First-principles data

At the PET-OMAD-S (machine-learned potential) level, wurtzite HgS shows a B_0 of 58 GPa. Experiment gives HgS (cinnabar) a bulk modulus of 19.4 GPa (isothermal, powder XRD).